Relaxed structures from a DFT study of the etch step *NH + HF(g) → F (on 1 W) + *NH-H (HF splitting its H-F bond; once the site has reacted with 1 HF) on bare tetragonal W2N(001), of the β-Mo2N type

They can include metastable forms and reference structures, such as a clean host or a free molecule. Learned potentials proposed many of the starting structures, and made any amorphous part.

A slab (FHN32W64), relaxed in r2SCAN+rVV10 with the first 48 atoms held:
98
Lattice="12.1025 0 0 0 12.1025 0 0 0 22.5" pbc="T T F"
W 3.026 0 6
W 9.077 0 6
W 0 3.026 6
W 6.051 3.026 6
W 3.026 6.051 6
W 9.077 6.051 6
W 0 9.077 6
W 6.051 9.077 6
N 4.538 1.513 6.143
N 10.59 1.513 6.143
N 1.513 4.538 6.143
N 7.564 4.538 6.143
N 4.538 7.564 6.143
N 10.59 7.564 6.143
N 1.513 10.59 6.143
N 7.564 10.59 6.143
W 0 0 6.286
W 6.051 0 6.286
W 3.026 3.026 6.286
W 9.077 3.026 6.286
W 0 6.051 6.286
W 6.051 6.051 6.286
W 3.026 9.077 6.286
W 9.077 9.077 6.286
W 1.513 1.513 7.96
W 7.564 1.513 7.96
W 4.538 4.538 7.96
W 10.59 4.538 7.96
W 1.513 7.564 7.96
W 7.564 7.564 7.96
W 4.538 10.59 7.96
W 10.59 10.59 7.96
N 3.026 0 8.103
N 9.077 0 8.103
N 0 3.026 8.103
N 6.051 3.026 8.103
N 3.026 6.051 8.103
N 9.077 6.051 8.103
N 0 9.077 8.103
N 6.051 9.077 8.103
W 4.538 1.513 8.246
W 10.59 1.513 8.246
W 1.513 4.538 8.246
W 7.564 4.538 8.246
W 4.538 7.564 8.246
W 10.59 7.564 8.246
W 1.513 10.59 8.246
W 7.564 10.59 8.246
W 9.064 9.065 10.028
W 6.051 0 10.14
N 1.531 1.532 10.087
N 7.564 1.506 10.073
W 3.041 3.042 10.103
W 9.068 3.025 10.12
N 10.584 4.531 10.071
N 4.556 4.557 10.071
W 0 6.052 10.14
N 1.505 7.564 10.072
N 7.561 7.562 10.063
W 3.025 9.068 10.119
N 4.53 10.584 10.071
N 10.581 10.582 10.121
W 12.099 12.1 10.093
W 6.057 6.057 10.155
W 3.021 0.007 10.333
W 0.006 3.022 10.333
W 6.047 3.016 10.342
W 3.016 6.048 10.342
W 9.084 6.057 10.337
W 6.057 9.084 10.337
W 12.098 9.113 10.357
W 9.112 12.098 10.357
W 10.672 1.45 11.946
W 10.542 7.564 11.946
W 7.563 10.542 11.946
W 1.451 10.671 11.946
W 4.529 1.53 11.97
W 1.528 4.528 11.97
W 7.585 4.511 11.972
W 4.511 7.587 11.972
W 1.431 1.432 12.098
W 7.554 1.523 12.077
W 4.544 4.546 12.077
W 10.586 4.568 12.076
W 7.506 7.506 12.079
W 1.522 7.554 12.077
N 9.096 9.097 12.14
W 4.568 10.589 12.076
W 10.754 10.756 12.244
N 2.997 2.998 12.292
N 9.121 2.995 12.321
N 2.994 9.121 12.319
N 6.06 0.005 12.352
N 6.028 6.029 12.367
N 0.004 6.06 12.352
N 0.093 0.091 13.06
H 0.064 0.059 14.087
F 10.51 10.498 14.125

A slab (F2H2N32W64, net moment 0.2 μB), relaxed in r2SCAN+rVV10 with the first 48 atoms held:
100
Lattice="12.1025 0 0 0 12.1025 0 0 0 22.5" pbc="T T F"
W 3.026 0 6
W 9.077 0 6
W 0 3.026 6
W 6.051 3.026 6
W 3.026 6.051 6
W 9.077 6.051 6
W 0 9.077 6
W 6.051 9.077 6
N 4.538 1.513 6.143
N 10.59 1.513 6.143
N 1.513 4.538 6.143
N 7.564 4.538 6.143
N 4.538 7.564 6.143
N 10.59 7.564 6.143
N 1.513 10.59 6.143
N 7.564 10.59 6.143
W 0 0 6.286
W 6.051 0 6.286
W 3.026 3.026 6.286
W 9.077 3.026 6.286
W 0 6.051 6.286
W 6.051 6.051 6.286
W 3.026 9.077 6.286
W 9.077 9.077 6.286
W 1.513 1.513 7.96
W 7.564 1.513 7.96
W 4.538 4.538 7.96
W 10.59 4.538 7.96
W 1.513 7.564 7.96
W 7.564 7.564 7.96
W 4.538 10.59 7.96
W 10.59 10.59 7.96
N 3.026 0 8.103
N 9.077 0 8.103
N 0 3.026 8.103
N 6.051 3.026 8.103
N 3.026 6.051 8.103
N 9.077 6.051 8.103
N 0 9.077 8.103
N 6.051 9.077 8.103
W 4.538 1.513 8.246
W 10.59 1.513 8.246
W 1.513 4.538 8.246
W 7.564 4.538 8.246
W 4.538 7.564 8.246
W 10.59 7.564 8.246
W 1.513 10.59 8.246
W 7.564 10.59 8.246
W 6.059 0.011 10.11
N 1.523 1.521 10.107
N 7.559 1.513 10.064
W 3.064 3.021 10.099
W 9.04 3.041 10.11
N 4.551 4.544 10.057
N 10.579 4.535 10.062
W 6.045 6.029 10.117
W 12.101 6.048 10.124
N 1.498 7.582 10.073
N 7.566 7.571 10.085
W 3.044 9.06 10.143
N 4.533 10.595 10.069
N 10.606 10.619 10.071
W 9.068 9.069 10.153
W 0.011 0.018 10.262
W 3.065 0.054 10.344
W 6.045 3.024 10.347
W 12.093 3.038 10.322
W 3.014 6.046 10.324
W 9.059 6.044 10.333
W 6.058 9.083 10.33
W 9.055 12.052 10.339
W 12.056 9.07 10.352
W 1.526 10.599 11.836
W 1.527 4.569 11.944
W 4.535 1.508 11.985
W 10.734 1.522 11.984
W 7.569 4.539 11.979
W 10.6 7.52 11.958
W 4.549 7.552 11.955
W 7.53 10.609 11.978
W 7.607 1.536 12.07
W 4.531 4.564 12.068
W 10.533 4.571 12.062
W 1.553 7.536 12.07
W 7.522 7.534 12.084
W 10.377 10.449 12.09
W 4.536 10.551 12.069
W 1.43 1.649 12.185
N 6.05 0.008 12.322
N 3.06 3.041 12.317
N 9.086 3.029 12.346
N 0.005 6.035 12.344
N 6.036 6.027 12.346
N 3.056 9.031 12.364
N 8.957 8.95 12.42
N 12.098 1.391 13.472
F 1.155 10.641 13.946
F 10.982 10.52 14.072
H 0.077 10.581 14.081
H 12.043 1.047 14.426

A slab (F2H2N32W64, net moment 0.1 μB), relaxed in r2SCAN+rVV10 with the first 48 atoms held:
100
Lattice="12.1025 0 0 0 12.1025 0 0 0 22.5" pbc="T T F"
W 3.026 0 6
W 9.077 0 6
W 0 3.026 6
W 6.051 3.026 6
W 3.026 6.051 6
W 9.077 6.051 6
W 0 9.077 6
W 6.051 9.077 6
N 4.538 1.513 6.143
N 10.59 1.513 6.143
N 1.513 4.538 6.143
N 7.564 4.538 6.143
N 4.538 7.564 6.143
N 10.59 7.564 6.143
N 1.513 10.59 6.143
N 7.564 10.59 6.143
W 0 0 6.286
W 6.051 0 6.286
W 3.026 3.026 6.286
W 9.077 3.026 6.286
W 0 6.051 6.286
W 6.051 6.051 6.286
W 3.026 9.077 6.286
W 9.077 9.077 6.286
W 1.513 1.513 7.96
W 7.564 1.513 7.96
W 4.538 4.538 7.96
W 10.59 4.538 7.96
W 1.513 7.564 7.96
W 7.564 7.564 7.96
W 4.538 10.59 7.96
W 10.59 10.59 7.96
N 3.026 0 8.103
N 9.077 0 8.103
N 0 3.026 8.103
N 6.051 3.026 8.103
N 3.026 6.051 8.103
N 9.077 6.051 8.103
N 0 9.077 8.103
N 6.051 9.077 8.103
W 4.538 1.513 8.246
W 10.59 1.513 8.246
W 1.513 4.538 8.246
W 7.564 4.538 8.246
W 4.538 7.564 8.246
W 10.59 7.564 8.246
W 1.513 10.59 8.246
W 7.564 10.59 8.246
W 9.06 9.068 10.04
W 12.088 0.008 10.098
N 1.525 1.537 10.089
N 7.557 1.507 10.078
W 9.068 3.02 10.127
W 3.038 3.05 10.106
N 10.588 4.537 10.075
N 4.55 4.56 10.073
W 0.015 6.056 10.141
N 1.522 7.564 10.056
N 7.558 7.563 10.062
W 3.034 9.056 10.09
N 4.527 10.583 10.065
N 10.576 10.588 10.131
W 6.048 12.099 10.144
W 6.047 6.057 10.153
W 3.051 0.038 10.32
W 0 3.021 10.336
W 6.048 3.023 10.347
W 9.053 6.03 10.33
W 6.053 9.084 10.338
W 12.095 9.085 10.341
W 2.996 6.057 10.358
W 9.104 12.095 10.353
W 10.503 7.536 11.913
W 1.529 10.68 11.891
W 10.679 1.402 11.954
W 4.524 1.544 11.975
W 1.516 4.523 11.975
W 7.57 4.514 11.977
W 4.504 7.611 11.973
W 7.591 10.544 11.958
W 1.431 1.422 12.098
W 7.569 1.523 12.081
W 10.544 4.532 12.076
W 4.528 4.559 12.08
W 7.482 7.508 12.077
W 1.413 7.577 12.108
W 4.605 10.639 12.071
N 9.094 9.094 12.167
W 10.822 10.696 12.195
N 2.991 3.001 12.296
N 9.101 2.987 12.339
N 12.058 6.032 12.338
N 2.99 9.115 12.251
N 6.076 0.029 12.363
N 6.02 6.027 12.369
N 0.109 0.025 13.045
F 0.819 8.234 14.149
H 0.054 8.953 14.131
F 11.199 9.825 14.071
H 0.123 12.073 14.071

A slab (F2H2N32W64, net moment 0.2 μB), relaxed in r2SCAN+rVV10 with the first 48 atoms held:
100
Lattice="12.1025 0 0 0 12.1025 0 0 0 22.5" pbc="T T F"
W 3.026 0 6
W 9.077 0 6
W 0 3.026 6
W 6.051 3.026 6
W 3.026 6.051 6
W 9.077 6.051 6
W 0 9.077 6
W 6.051 9.077 6
N 4.538 1.513 6.143
N 10.59 1.513 6.143
N 1.513 4.538 6.143
N 7.564 4.538 6.143
N 4.538 7.564 6.143
N 10.59 7.564 6.143
N 1.513 10.59 6.143
N 7.564 10.59 6.143
W 0 0 6.286
W 6.051 0 6.286
W 3.026 3.026 6.286
W 9.077 3.026 6.286
W 0 6.051 6.286
W 6.051 6.051 6.286
W 3.026 9.077 6.286
W 9.077 9.077 6.286
W 1.513 1.513 7.96
W 7.564 1.513 7.96
W 4.538 4.538 7.96
W 10.59 4.538 7.96
W 1.513 7.564 7.96
W 7.564 7.564 7.96
W 4.538 10.59 7.96
W 10.59 10.59 7.96
N 3.026 0 8.103
N 9.077 0 8.103
N 0 3.026 8.103
N 6.051 3.026 8.103
N 3.026 6.051 8.103
N 9.077 6.051 8.103
N 0 9.077 8.103
N 6.051 9.077 8.103
W 4.538 1.513 8.246
W 10.59 1.513 8.246
W 1.513 4.538 8.246
W 7.564 4.538 8.246
W 4.538 7.564 8.246
W 10.59 7.564 8.246
W 1.513 10.59 8.246
W 7.564 10.59 8.246
W 9.07 9.067 10.046
N 1.523 1.532 10.075
N 7.573 1.498 10.069
W 3.034 3.041 10.101
W 9.097 3.007 10.126
N 10.589 4.52 10.075
N 4.55 4.551 10.069
W 0.005 6.042 10.142
N 1.508 7.556 10.07
N 7.559 7.561 10.062
W 3.03 9.066 10.101
N 4.529 10.585 10.071
N 10.583 10.579 10.116
W 6.054 12.099 10.138
W 12.091 12.101 10.077
W 6.053 6.058 10.151
W 6.046 3.022 10.331
W 3.016 6.046 10.344
W 9.081 6.06 10.333
W 0.012 9.121 10.344
W 6.049 9.079 10.337
W 3.001 12.095 10.331
W 9.131 0.031 10.376
W 0.001 3.018 10.353
W 7.562 10.539 11.933
W 4.509 1.526 11.96
W 10.601 1.486 12.033
W 1.53 4.518 11.969
W 7.58 4.516 11.966
W 4.504 7.588 11.976
W 10.546 7.583 11.952
W 1.475 10.616 11.972
W 1.465 1.43 12.084
W 7.49 1.545 12.07
W 4.557 4.547 12.075
W 10.589 4.631 12.081
W 7.518 7.518 12.076
W 1.498 7.562 12.075
W 4.577 10.61 12.076
N 9.112 9.116 12.175
W 10.765 10.75 12.192
N 3.003 3.002 12.294
N 9.101 3.021 12.296
N 3.005 9.117 12.298
N 6.057 0.007 12.362
N 6.035 6.043 12.362
N 0.018 6.071 12.365
N 0.158 0.036 12.993
H 0.142 0.042 14.02
F 10.159 1.205 14.204
F 10.187 10.995 14.17
H 10.119 0.154 14.29

A slab (F2H2N32W64), relaxed in r2SCAN+rVV10 with the first 48 atoms held:
100
Lattice="12.1025 0 0 0 12.1025 0 0 0 22.5" pbc="T T F"
W 3.026 0 6
W 9.077 0 6
W 0 3.026 6
W 6.051 3.026 6
W 3.026 6.051 6
W 9.077 6.051 6
W 0 9.077 6
W 6.051 9.077 6
N 4.538 1.513 6.143
N 10.59 1.513 6.143
N 1.513 4.538 6.143
N 7.564 4.538 6.143
N 4.538 7.564 6.143
N 10.59 7.564 6.143
N 1.513 10.59 6.143
N 7.564 10.59 6.143
W 0 0 6.286
W 6.051 0 6.286
W 3.026 3.026 6.286
W 9.077 3.026 6.286
W 0 6.051 6.286
W 6.051 6.051 6.286
W 3.026 9.077 6.286
W 9.077 9.077 6.286
W 1.513 1.513 7.96
W 7.564 1.513 7.96
W 4.538 4.538 7.96
W 10.59 4.538 7.96
W 1.513 7.564 7.96
W 7.564 7.564 7.96
W 4.538 10.59 7.96
W 10.59 10.59 7.96
N 3.026 0 8.103
N 9.077 0 8.103
N 0 3.026 8.103
N 6.051 3.026 8.103
N 3.026 6.051 8.103
N 9.077 6.051 8.103
N 0 9.077 8.103
N 6.051 9.077 8.103
W 4.538 1.513 8.246
W 10.59 1.513 8.246
W 1.513 4.538 8.246
W 7.564 4.538 8.246
W 4.538 7.564 8.246
W 10.59 7.564 8.246
W 1.513 10.59 8.246
W 7.564 10.59 8.246
N 4.524 10.586 10.037
N 1.525 1.528 10.107
N 7.574 1.499 10.076
W 3.036 3.05 10.094
W 9.053 3.037 10.141
N 4.547 4.549 10.051
N 10.588 4.545 10.075
W 6.026 6.045 10.115
W 0.011 6.08 10.131
N 1.511 7.576 10.064
N 7.559 7.559 10.083
W 3.045 9.038 10.081
W 9.062 9.052 10.143
N 10.604 10.595 10.071
W 6.044 12.099 10.121
W 0.012 0.002 10.236
W 6.041 3.006 10.33
W 0.053 3.073 10.319
W 3.018 6.042 10.341
W 9.092 6.067 10.334
W 6.036 9.069 10.327
W 9.074 12.042 10.342
W 3.037 12.095 10.34
W 12.055 9.08 10.365
W 10.638 1.584 11.812
W 4.575 1.549 11.95
W 1.529 4.515 11.981
W 7.571 4.545 11.95
W 10.596 7.54 11.977
W 4.537 7.577 11.981
W 7.548 10.608 11.953
W 1.567 10.709 11.97
W 7.582 1.539 12.076
W 4.556 4.532 12.065
W 10.577 4.534 12.072
W 1.511 7.545 12.072
W 7.505 7.541 12.085
W 10.411 10.436 12.14
W 4.596 10.536 12.078
W 1.496 1.419 12.185
N 6.049 0.011 12.316
N 3.011 3.015 12.279
N 6.025 6.021 12.325
N 3.008 9.076 12.281
N 9.063 3.044 12.377
N 12.099 6.041 12.35
N 8.964 8.967 12.403
N 1.288 12.045 13.452
F 10.686 10.857 13.979
H 5.232 9.473 14.219
H 0.67 11.921 14.251
F 4.757 10.29 14.369
